First-principles data

Q: What does DD-PBE0 on HSE06 geometries give for Bi on Si's site in alpha-quartz SiO2 (P3221) (charge 0, spin 1/2, about C1 symmetry, nucleus: O with 1 Si at 1.60 Å and 1 Bi at 2.02 Å, 3.15 Å from the atom with the most spin)?
A: The isotropic ¹⁷O hyperfine coupling a is -58.9 MHz, the axial ¹⁷O hyperfine coupling b (A∥ = a + 2b) is -11.2 MHz, the quadrupole coupling eQVzz/h of ¹⁷O is -6.20 MHz and the net spin on the atom (in its Voronoi cell) is 0.059 electrons.

Q: What does HSE06 hybrid DFT give for a Si vacancy near the interface of Al2O3 on 4H-SiC(0001) (0.8 Å into the 4H-SiC from interface 1, the Si face, (0001), of 4H-SiC against Al2O3, at a site bonded to 3 C + 1 O) (remark: one site in one model; the defect moves or rebonds away from this site)?
A: The net spin moment (charge state -4) is 0.00 μB and the shortest distance across the vacancy, O-C (charge state -4) is 2.95 Å.

Task: estimate the LAK on r2SCAN geometries result for an In atom (bonded to 5 O; 3.97 Å from the defect) at interstitial H (charge +1; as a hydroxyl; nearest metals Zn at 2.4 Å, In at 2.5 Å, In at 2.6 Å, In at 2.7 Å and In at 3.0 Å) in amorphous oxide with a metal composition of In:Ga:Zn = 5:1:6 (remark: such values missed their lab check, which had only other elements; a learned potential made the glass; the structure isn't a minimum in HSE06; the sign means little, as η is near 1).
Answer: quadrupole coupling C_Q of ¹¹⁵In 142 MHz

Q: What does PBEsol on rescaled r2SCAN geometries give for an unsupported 0.61-nm-thick nanosheet with (110) faces, made of Mo3Al (#223) (7 atomic layers thick, terminated on each side by Mo 0.87 Å above the next Al plane before relaxation, current in the [1-10] direction at 300 K) (remark: not checked against measurements; functionals differ widely on its moments)?
A: The ballistic conductance per width (Fermi level shifted by -0.2 eV) is 3.99 G₀/nm, the ballistic conductance per width (Fermi level shifted by -0.1 eV) is 4.13 G₀/nm, the ballistic conductance per width (Fermi level shifted by +0.1 eV) is 4.30 G₀/nm and the ballistic conductance per width (Fermi level shifted by +0.2 eV) is 3.86 G₀/nm.

Q: What does RPBE on r2SCAN geometries give for the recoil ejection of F from the surface of reconstructed OH-terminated amorphous InGaZnO4 after substitution of OH by F at an areal density of 1.7 nm⁻² (F atom 0.55 Å below the topmost atom, with 1 F-In bond to the surface, recoil along the outward surface normal, 1.16 nm² cell, 0 K) (remark: not checked against measurements; a learned potential made the glass)?
A: The frozen-atom removal energy (to take neutral F far away with every atom frozen) is 4.83 eV.

Q: What does PBEsol ΔSCF on r2SCAN+rVV10 geometries give for a Cl atom (bonded to As of the surface) of reacted Cl2 (split into Cl (on In) and Cl (on As)) on clean In0.5Ga0.5As(110) surface (0.69 nm⁻² coverage) (remark: its lab check passed, but had no case like this; the alloy is an ordered stand-in; other products may be lower)?
A: The core-level Cl 2p3/2 binding energy (from the vacuum level of the adsorbate-free surface, calibrated to one measured line) is 203.47 eV.

Task: estimate the G0W0@ωB97X-D3(BJ)//ωB97X-D3(BJ) result for gaseous VPhCl3 (name: trichloro(phenyl)vanadium) (remark: not checked against measurements).
Answer: binding energy of occupied level 1 (counted from the highest, with levels of like energy grouped) 9.3 eV, binding energy of occupied level 2 (counted from the highest, with levels of like energy grouped) 9.7 eV, binding energy of occupied level 3 (counted from the highest, with levels of like energy grouped) 10.8 eV, binding energy of occupied level 4 (counted from the highest, with levels of like energy grouped) 11.4 eV, binding energy of occupied level 5 (counted from the highest, with levels of like energy grouped) 11.9 eV and binding energy of occupied level 6 (counted from the highest, with levels of like energy grouped) 12.0 eV

Q: What does r2SCAN+rVV10 give for SiH2Cl2 adsorbate on hydroxylated monoclinic ZrO2(-111) with surface densities of 2.3 nm⁻² terminal OH, 2.3 nm⁻² bridging OH and 2.3 nm⁻² H2O (0.75 intact molecules per nm²) (remark: partly dissociated, with a bond stretched by over 18%; at best metastable, as a reacted form is lower in r2SCAN+rVV10; a bond of the surface opens)?
A: The deformation energy of the surface is 1.58 eV, the deformation energy of the adsorbate is 2.83 eV, the interaction energy of the deformed adsorbate and surface is -5.81 eV, the nonlocal dispersion term of the adsorption energy is -0.39 eV, the zero-point energy change on adsorption is 0.05 eV and the highest harmonic wavenumber of the adsorbate is 2295 cm-1.

Q: What does r2SCAN+rVV10 give for a shorted capacitor of tetragonal (P4mm) PbZr0.5Ti0.5O3 (001) between Rh(001) electrodes (16 cation planes thick, ending in (Zr,Ti)O2 below and PbO above, ordered alloy, fcc Rh strained to fit the film, single domain, polarized toward the top interface) (remark: not checked against measurements; the electrode is strained by up to 6.0%)?
A: The out-of-plane zero-field polarization of the structure in the film's middle is 83.1 μC/cm², the electric displacement field in the film's middle is 82.7 μC/cm² and the out-of-plane strain in the film's middle (relative to the bulk at the same in-plane lattice) is -0.1 %.

Q: What does r2SCAN + transition-state theory give for oxygen vacancy in amorphous gallium–zinc oxide (Ga:Zn atomic ratio 1:5) (average of all samples) (remark: a learned potential made the glass; not checked against measurements)?
A: The log10 of the defect's diffusivity in cm²/s (at 100 °C, Fermi level at the conduction band minimum, with trapping at charge 0) is -21.5.

Task: estimate the DFT (PBEsol) result for Ti ad-cluster of 2 atoms on Si(111) with full H termination, one H to each top Si atom (most stable structure found, including reactions with the surface) (remark: the same calculation in r2SCAN+rVV10 missed its lab check; it reacts with the surface, and a lower structure may well be missing).
Answer: binding energy per atom against isolated adatoms (positive if bound) 0.41 eV

Q: What does HSE06 hybrid DFT give for a complex of Cd incorporated on the Ga sublattice and a Ga vacancy (Cd(Ga)–V(Ga)) in wurtzite GaN (M_tot = 1 μ_B at q = +1, M_tot = 0 μ_B at q = 0) (remark: the same atoms are lower as another defect; such energies were too low in their lab check)?
A: The vertical emission energy if radiative (electron capture at charge +1) is 1.48 eV, the vertical photoionization energy (electron release from charge 0) is 2.70 eV, the vertical emission energy if radiative (hole capture at charge 0) is 0.51 eV and the vertical photoionization energy (hole release from charge +1) is 1.73 eV.

Task: estimate the r2SCAN molecular dynamics result for the recoil ejection of N from the surface of (110) surface of copper, initially bare, with 8.4 nitrogen atoms added per square nanometer (one trajectory with 6.308 eV imparted along the outward normal to the topmost atom, N, held to the surface by 4 N-Cu bonds, 0.72 nm² surface cell at 0 K).
Answer: kinetic energy of the N along the normal (at 81.39 fs) 0.57 eV

Task: estimate the ωB97X-D3(BJ) result for the reactant complex of the gas-phase reaction Hf(MeCp)2(CH3)2 + Si(OH)(CH3)(OSiH3)2 → Hf(OSi(CH3)(OSiH3)2)(MeCp)(CH3)2 + MeCpH (singlet; second reactant: a molecular model of a silanol beside a methyl; surface modeled: a low-k organosilicate; MeCpH: 1-methylcyclopentadiene).
Answer: Hf-C distance (bond that the reaction breaks) 2.50 Å, Hf-C Mayer bond order (bond that the reaction breaks) 1.69, H-O distance (bond that the reaction breaks) 0.97 Å, H-O Mayer bond order (bond that the reaction breaks) 0.85, Hf-O distance (bond that the reaction forms) 3.97 Å and Hf-O Mayer bond order (bond that the reaction forms) 0.02

Task: estimate the ωB97M-V with measured sublimation enthalpies result for the reaction Ir(hfac)(CO)2(g) + 4 H2O(g) → Ir(s) + CF3CHO(g) + 2 CO2(g) + 3 CO(g) + 5/2 H2(g) + 3 HF(g) (hfac: hexafluoroacetylacetonate) (remark: this method missed its lab check).
Answer: reaction enthalpy at 298 K 1.60 eV

Q: What does DFT (PBEsol) give for vacancy-assisted diffusion of substitutional La on Sc sites in cubic Sc2O3 (#206) (path: the lowest for long-range travel, charge -3) (remark: not checked against measurements)?
A: The migration barrier is 2.61 eV.

Q: What does r2SCAN on r2SCAN+rVV10 geometries give for 2H-WS2 (P63/mmc) with Cl on 2.08% of the S sites (7.7×10²⁰ cm⁻³) (bulk layered crystal, periodic array of neutral dopants, at the undoped r2SCAN+rVV10 lattice, site symmetry 3m, no spin-orbit coupling) (remark: the same calculation in HSE06 missed its lab check; another form is close in energy, and other methods may prefer it)?
A: The calculated change in the band gap on doping (between the host-like band edges) is -0.052 eV.

Q: What does r2SCAN ΔSCF on r2SCAN+rVV10 geometries give for a Co atom (bonded to 7 C, and to Ga of the surface) of intact adsorbed CoCp(CO)2 on bare GaAs(110) (coverage 0.74 per nm²) (remark: its lab check passed, but had no case like this; its calibration, in a metal, may not carry over; less sure, as electrons probably drifted into a level that the hole pulls down; less sure for a transition metal in a compound)?
A: The core-level Co 2p3/2 binding energy (from the vacuum level of the adsorbate-free surface, calibrated to one measured line) is 785.97 eV.

Task: estimate the r2SCAN meta-GGA result for P-on-Mo substitution at the tetragonal-MoSi2(110)/3C-SiC(111) coincidence interface, Si-terminated on the SiC side (solute coverage 1 atom per 0.71 nm², 4:9 coincidence cell, 0.1° rotation, SiC strained -2% and -2.3%) (remark: not checked against measurements; an idealized interface, with no sites tried inside the SiC; includes a transfer of charge that parted faces wouldn't have).
Answer: free-surface segregation energy from a substitutional site in bulk MoSi2 (negative if bound) (solute on the SiC fracture surface) -6.51 eV

Task: estimate the r2SCAN meta-GGA result for α-In2Se3-type monolayer Ga2S2Se (S-Ga-Se-Ga-S, bottom to top) (fixed-lattice uniform reversal) (remark: not checked against measurements).
Answer: switching barrier 58.90 meV per 5-atom cell

Q: What does transition-state theory on r2SCAN+rVV10 give for a single H2S molecule on free-standing monolayer hexagonal BN with a ten-atom hole made of two fused rings, each of the 8 atoms at its rim capped by one H (relaxed defect asymmetric between its two sides, one designated the upper) (remark: not checked against measurements; rough, by a factor of ten or more; no tunnelling)?
A: The log10 of the rate of crossing the barrier through the sheet in s⁻¹ (per opening, from the gas at 1 bar, 25 °C) is -0.4, the log10 of the prefactor for crossing the barrier through the sheet in s⁻¹ (per opening, from the gas at 1 bar, 25 °C) is 4.4, the log10 of the rate of crossing the barrier through the sheet in s⁻¹ (per opening, from the gas at 1 bar, 400 °C) is 3.0 and the log10 of the prefactor for crossing the barrier through the sheet in s⁻¹ (per opening, from the gas at 1 bar, 400 °C) is 5.1.

Q: What does r2SCAN meta-GGA give for an O atom (of a hydroxyl; neighbours Zn at 1.93 Å (which has 4 O), Zn at 2.19 Å (5 O), In at 2.44 Å (6 O); H at 0.986 Å; 0.99 Å from the defect) at interstitial H (charge -1; as a hydroxyl; nearest metals Zn at 2.5 Å, Zn at 2.6 Å, In at 2.7 Å, In at 2.8 Å and In at 2.9 Å) in indium zinc oxide (amorphous, 2 In per 1 Zn) (remark: such values missed their lab check; a learned potential made the glass; metals trap two of the electrons, and in HSE06 such forms are almost never as stable as charge +1; includes a lasting rearrangement of the glass)?
A: The quadrupole coupling C_Q of ¹⁷O is -4.38 MHz and the field-gradient asymmetry η is 0.81.

Task: estimate the r2SCAN+rVV10 result for antipolar orthorhombic Pbca Hf0.5Zr0.5O2 with a scandium cation fraction of 12.5% and a compensating oxygen-vacancy concentration of 3.12% of O sites (εxx = εyy = +2% referred to the polar phase's (001) plane, this phase's own lowest-energy orientation, one SQS realization, Hf14Zr14Sc4O62).
Answer: volume per cation site 33.91 Å³ and mean in-plane stress (positive if tensile) 5.9 GPa

Task: estimate the r2SCAN-D4/SMD//B3LYP-D4 result for the cleavage of the Ga–N bond by aqueous F⁻ in the GaF2(H2O)-NHGa(OH)2(H2O) cluster model of GaN (3 additional explicit water molecules, 1 M etchant, pathway in which the metal first binds the incoming group) (remark: this method missed its lab check; the metal has fewer neighbors than in many solids, so may react far more easily than its film; the metal may hold too few waters; ωB97M-V's barriers on metals are below measured ones; forms with a further bridge, which can be much lower, were left out).
Answer: Gibbs energy barrier at 25 °C (largest rise from the reactants or any minimum reached first) 59.2 kJ/mol and log10 of the Eyring rate per bond in s⁻¹ (25 °C, 1 mol/L of etchant) 2.4

Task: estimate the r2SCAN meta-GGA result for one impact of a neutral 25 eV Kr atom on monoclinic HfO2(-111) after fluorination to a coverage of 18.3 F/nm² (impinging normally, impact parameters 1.14 Å (F, 1.0 Å above the top) and 1.30 Å (Hf, 0.5 Å below the top), slab 0 K, at the peak-force instant for the projectile) (remark: not checked against measurements; one trajectory, not a mean).
Answer: potential energy (relative to the slab at rest and the projectile far away) 11.84 eV

Q: What does r2SCAN meta-GGA give for a complex of substitutional Sn and the F interstitial (Sn(Ge)–F(i)) in diamond-cubic Ge (at the measured lattice, charge +1, C1 but nearly Cs symmetry, local vibrational mode: the highest of 2, an asymmetric Ge-F-Sn stretch)?
A: The harmonic wavenumber is 518 cm-1 and the harmonic wavenumber (64-site cell, one k-point) is 520 cm-1.

Task: estimate the RPBE on r2SCAN geometries result for an extra Be atom in amorphous Ti47N33O20 (relaxed from the largest voids, mean over sites) (remark: not checked against measurements; a learned potential made the glass; the glass settled further at some sites).
Answer: solution energy (against bulk Be) 0.00 eV

Q: What does r2SCAN meta-GGA give for a P interstitial (P(i)) in cubic InP (#216) (charge +1, Cs symmetry, further mode above the host's phonon bands: the 2nd highest of 3, largest on a P with 4 In as neighbours)?
A: The harmonic wavenumber is 350 cm-1.

Task: estimate the r2SCAN on r2SCAN+rVV10 geometries result for an O atom (in C2H3O2; bonded to C, and to Al of the surface; accepting an H bond from O; one of 2 alike) of reacted acetic acid (split into C2H3O2 (on Al) and H (on O)) on bare alpha-Al2O3 (1-102) (0.82 nm⁻² coverage) (remark: other products may be lower).
Answer: Bader charge of O (ground state) -1.35 e, Bader charge of O (with the core hole, counting its charge) -0.77 e, adsorbate's gain of Bader electrons with the core hole (which overstates the charge transfer) 0.13 and range of the initial-state O 1s shifts over the like atoms (highest less lowest) 0.16 eV

Q: What does DFT (PBEsol) give for a complex of the O interstitial and an Al vacancy (O(i)–V(Al)) in Al5Mo (#167) (vacancy on the 12c Al site, in a hole beside the vacant site) (remark: not checked against measurements)?
A: The formation energy relative to that of O's most stable site (extreme Al-rich limit, where a native defect costs no energy) is 1.06 eV, the formation energy relative to that of O's most stable site (extreme Mo-rich limit, where a native defect costs no energy) is 0.54 eV and the formation energy relative to that of O's most stable site (chemical potentials midway between their two extremes) is 0.80 eV.

Q: What does transition-state theory on r2SCAN-D4//PBE0-D3(BJ) give for the gas-phase reaction ZrCl3(OiPr) → ZrCl3(OH) + propene (remark: not checked against measurements)?
A: The log10 of the high-pressure rate constant in s⁻¹ (400 °C) is -2.6.

Q: What does r2SCAN meta-GGA give for NbC (#225) (under [100] uniaxial tensile stress) (remark: past the first instability in r2SCAN)?
A: The shortest Nb-C distance (among the unstrained crystal's neighbours, at the highest stress) is 2.2 Å and the longest Nb-C distance (among the unstrained crystal's neighbours, at the highest stress) is 2.58 Å.